Calculated properties

At the DFT (r2SCAN) level, a (001) slab of lithium tantalate (Pnma) (outermost layer O (out of 3 O), subsurface half a plane of Li, Ta, 3 O, 2 O (out of 3 O) and Ta, from the bulk band edges) shows an EA of 5.61 eV.
At the r2SCAN+U level, a (31-1) slab of Ca2CrVO7 (Cm) (outermost layer half a plane of O, subsurface O, half a plane of O and Ca, from the bulk band edges) shows an EA of 5.24 eV.
At the hybrid DFT (HSE06) level, a (11-1) slab of nickel(II) hexafluoroantimonate (P-1) (outermost layer 2 F, subsurface 4 F, from the bulk band edges) shows an EA of 5.23 eV.
According to hybrid DFT (HSE06), a (010) slab of Ca2ScSbO6 (P2_1/c) (outermost layer 2 O, subsurface Ca, from the bulk band edges) has an EA of 2.08 eV.
According to hybrid DFT (HSE06), the (001) surface of Ba3Zr2S7 (I4/mmm) (ending in S over Ba, from the bulk band edges) has an EA of 3.50 eV.
According to r2SCAN+rVV10, a (001) slab of strontium hexafluoroaurate (P-4m2) (outermost layer F, subsurface AuF4, from the bulk band edges) has an EA of 7.87 eV.
At the hybrid DFT (HSE06) level, the (010) surface of NdNiB5O10 (P21/c) (ending in half a plane of O over 2 B (out of NiB2O2), O, BO (out of BO2), O (out of BO2), NiO2 (out of NiB2O2), O, half a plane of O, NdB2, O, O, O, O, NdB2, 2 O, O, NiB2O2, O, BO2 and BO2, from the bulk band edges) (remark: 4f levels left out) shows an EA of 2.86 eV.
According to hybrid DFT (HSE06), a (010) slab of barium metaniobate (Pmma) (outermost layer half a plane of BaO2, subsurface Nb2O4, from the bulk band edges) has an EA of 3.12 eV.
According to hybrid DFT (HSE06), a (01-12) slab of Ba3Ga2ZrO8 (P-3m1) (outermost layer O (out of BaO2), subsurface BaO and Ga, from the bulk band edges) has an EA of 0.73 eV.
At the r2SCAN+U+rVV10 level, the (11-20) surface of CsMnI3 (P63/mmc) (ending in half a plane of I over CsMnI, from the bulk band edges) shows an EA of 2.73 eV.
According to DFT (r2SCAN), the (10-10) surface of ScF3 (P6/mmm) (ending in half a plane of ScF over 2 F, from the bulk band edges) has an EA of 3.84 eV.
At the hybrid DFT (HSE06) level, a (100) slab of BaTe2F10 (C2/c) (outermost layer F, subsurface F and Te, from the bulk band edges) shows an EA of 1.75 eV.
According to r2SCAN+rVV10, the (101) surface of Bi2AlSe2BrCl4 (P-1) (ending in half a plane of Br over Cl, from the bulk band edges) has an EA of 5.17 eV.
At the DFT (r2SCAN) level, a (101) slab of Ba2Mn2OSe2F2 (I4/mmm) (outermost layer half a plane of MnO, subsurface Ba, from the bulk band edges) shows an EA of 1.38 eV.
According to hybrid DFT (HSE06), a (-111) slab of K2PdS8O26 (P-1) (outermost layer half a plane of O, subsurface O, from the bulk band edges) has an EA of 5.07 eV.
At the DFT (r2SCAN) level, a (010) slab of CaAgF3 (Pnma) (outermost layer F, subsurface Ca, from the bulk band edges) shows an EA of 3.06 eV.